Computed values

r²SCAN gives Ca<sub>3</sub>Rh<sub>4</sub>Ga<sub>2</sub> [C2/m] an E<sub>f</sub> of -0.60 eV per atom.
r²SCAN gives NaBrF<sub>2</sub> [P6<sub>3</sub>/mmc] a mean Bader charge on sodium atoms of 0.92 e, a mean Bader charge on bromine atoms of 0.43 e and a mean Bader charge on fluorine atoms of -0.67 e.
r²SCAN predicts that YPdPt2Si2 [P-3m1] has a ρλ figure of merit along the worst transport axis of 96.8 ×10⁻¹⁶ Ω m².
r²SCAN gives Au<sub>3</sub>In<sub>2</sub>Sn [Immm] a hyperbolic bandwidth of 0.00 eV and a ⟨ε<sub>2</sub>^inter⟩ (800–2500 nm) of 39.
r²SCAN predicts that Co<sub>8</sub>Ge [I4/mmm] has a hyperbolic bandwidth of 0.00 eV and a ⟨ε<sub>2</sub>^inter⟩ (800–2500 nm) of 51.
r2SCAN+rVV10 predicts that C<sub>20</sub>H<sub>8</sub>CoN<sub>6</sub>S<sub>8</sub> [P-1] has a C<sub>45</sub> of -3.5 GPa, a C<sub>46</sub> of -2.5 GPa and a C<sub>56</sub> of 2.5 GPa.
r²SCAN gives LiLuW<sub>2</sub>O<sub>8</sub> [P2/c] a rate of change of the band gap with pressure of -4.5 meV/GPa, a theoretical bandgap volume deformation potential α<sub>V</sub> of 0.45 eV, a theoretical a<sub>V</sub> (lowest direct gap) of -0.46 eV and a bulk modulus of 101 GPa.
r²SCAN gives Pd<sub>7</sub>Ge<sub>2</sub>Bi [I4/mmm] (remark: metallic, and in good metals electrons carry most of the heat) a ratio of bulk modulus to shear modulus of 3.51, a longitudinal sound velocity of 4.31 km s⁻¹, a transverse elastic wave velocity v<sub>t</sub> of 1.96 km s⁻¹, an average sound speed v<sub>avg</sub> of 2.21 km s⁻¹, a Debye temperature of 257 K and a minimum lattice thermal conductivity κ<sub>min</sub> of 0.70 W m⁻¹ K⁻¹.
r²SCAN gives Ca<sub>2</sub>Pd<sub>2</sub>Au [C2/c] a nearest-neighbour Pd–Pd distance of 2.68 Å, a Pd–Au nearest-neighbor distance of 2.73 Å and a Ca–Pd nearest-neighbor distance of 2.95 Å.
r²SCAN gives La2Pd4ZnAl3 [P-4m2] a real part of the dielectric function at 633 nm of -8.7 and an absorptive part ε<sub>2</sub> of the complex permittivity for 633 nm light of 13.
HSE gives CsK3Ag2P2 [Pm] a theoretical E<sub>g</sub> of 1.74 eV.
r²SCAN predicts that AgGaSn [Imm2] has a L* value of 87, an a* (CIELAB colour) of -1, a b* value of 2 and a metric chroma C*<sub>ab</sub> of 2.